DFT results

| Formula | Case | Method | Remark | +1/-1 CTL relative to the Si<sub>0.75</sub>Ge<sub>0.25</sub> VBM [eV] |
|---|---|---|---|---|
| interstitial H near the SiO<sub>2</sub>/Si<sub>0.75</sub>Ge<sub>0.25</sub>(110) interface, with Si<sub>0.75</sub>Ge<sub>0.25</sub> strained to match Si | 0.2 Å into the Si0.75Ge0.25 from interface 1, bonded to 1 Si at charge +1, bonded to 1 Si at charge -1 | TASK | one site in one model; its rebonding leaves an atom further out short of a bond; its depth differs with its charge; the same calculation in HSE06 missed its lab check | 0.49 |